O6Si2SrZn (C2/c, #15) / DFT (PBEsol) / average Sr-site bond length (8 nearest neighbors) 2.598 Å